Computed values

When Sr and Zr co-doped wurtzite GaN (25% and 25% of cation sites, respectively) (fully relaxed Ga₂₄Sr₁₂Zr₁₂N₄₈ supercell, one special quasi-random structure) is calculated with DFT-LDA (remark: not checked against measurements), the longitudinal sound speed along c at open circuit is 5.59 km/s.
We ran DFT-LDA on w-Al₀.₆₇Sc₀.₃₃N:Y with Y at 2.08% of cation sites (fully relaxed Al₃₁Sc₁₆YN₄₈ supercell, one special quasi-random structure) and found that its longitudinal sound speed along c at open circuit is 8.41 km/s.
When Ca and Hf co-doped wurtzite AlN (8.33% and 8.33% of cation sites, respectively) ((0001) film, 0% epitaxial strain, one Al₄₀Ca₄Hf₄N₄₈ SQS supercell) is calculated with r2SCAN+rVV10 (remark: not checked against measurements), the longitudinal sound speed along c at open circuit is 8.90 km/s.
When wurtzite GaN with Sc on 25% of the cation sites ((0001) film at +2% biaxial strain, one quasi-random Ga36Sc12N48 cell) is calculated with DFT (r2SCAN) (remark: not checked against measurements), the longitudinal sound speed along c at open circuit is 7.08 km/s.
When w-ZnO:Mg with Mg at 33.3% of cation sites ((0001) film, -2% epitaxial strain, one Zn₃₂Mg₁₆O₄₈ SQS supercell) is calculated with r2SCAN+rVV10 (remark: not checked against measurements), the longitudinal sound speed along c at open circuit is 7.33 km/s.
When wurtzite AlN with Ga on 8.33% of the cation sites (stress-free, one quasi-random Al44Ga4N48 cell) is calculated with DFT (r2SCAN), the longitudinal sound speed along c at open circuit is 10.81 km/s.
When w-Al₀.₇₅Sc₀.₂₅N with Mg at 6.25% of the metal sites and charge-balancing vacancies at 2.08% of the N sites (fully relaxed Al₃₃Sc₁₂Mg₃N₄₇ supercell, one special quasi-random structure) is calculated with DFT (r2SCAN), the longitudinal sound speed along c at open circuit is 9.09 km/s.
We ran DFT-LDA on wurtzite GaN with Sc on 50% of the cation sites ((0001) film at +3% biaxial strain, one quasi-random Ga24Sc24N48 cell) (remark: not checked against measurements) and found that its longitudinal sound speed along c at open circuit is 6.82 km/s.
When Zn and Mo co-doped wurtzite AlN (12.5% and 4.17% of cation sites, respectively) (fully relaxed Al₄₀Zn₆Mo₂N₄₈ supercell, one special quasi-random structure) is calculated with DFT-LDA (remark: the gap is narrow, which makes responses unsure), the longitudinal sound speed along c at open circuit is 9.41 km/s.
We ran DFT-LDA on wurtzite AlN with Zr on 6.25% of the cation sites and compensating vacancies on 2.08% of the cation sites ((0001) film at +3% biaxial strain, one quasi-random Al44Zr3N48 cell) (remark: not checked against measurements) and found that its longitudinal sound speed along c at open circuit is 9.22 km/s.
We ran DFT (r2SCAN) on Li and Ga co-doped wurtzite ZnO (8.33% and 8.33% of cation sites, respectively) (fully relaxed Zn₄₀Li₄Ga₄O₄₈ supercell, one special quasi-random structure) (remark: not checked against measurements) and found that its longitudinal sound speed along c at open circuit is 6.18 km/s.
We ran r2SCAN+rVV10 on wz-GaN with Ti and compensating vacancies on 12.5% and 4.17% of the cation lattice sites, respectively (fully relaxed Ga₄₀Ti₆N₄₈ supercell, one special quasi-random structure) (remark: not checked against measurements) and found that its longitudinal sound speed along c at open circuit is 7.61 km/s.
When w-AlN:In with In at 8.33% of cation sites ((0001) film, +2% epitaxial strain, one Al₄₄In₄N₄₈ SQS supercell) is calculated with DFT (r2SCAN) (remark: not checked against measurements), the longitudinal sound speed along c at open circuit is 9.88 km/s.
When wurtzite Al₀.₈₃Sc₀.₁₇N with charge-compensating vacancies on 4.17% of cation sites and 4.17% of N sites (fully relaxed Al₃₈Sc₈N₄₆ supercell, one special quasi-random structure) is calculated with hybrid DFT (HSE06), the longitudinal sound speed along c at open circuit is 8.92 km/s.
When wurtzite AlN with Mg on 8.33% of the cation sites and Hf on 8.33% of the cation sites ((0001) film at -3% biaxial strain, one quasi-random Al40Mg4Hf4N48 cell) is calculated with DFT (r2SCAN) (remark: not checked against measurements), the longitudinal sound speed along c at open circuit is 9.77 km/s.
We ran hybrid DFT (HSE06) on Li and Hf co-doped wurtzite GaN (2.08% and 4.17% of cation sites, respectively) (fully relaxed Ga₄₅Hf₂LiN₄₈ supercell, one special quasi-random structure) (remark: not checked against measurements) and found that its longitudinal sound speed along c at open circuit is 7.69 km/s.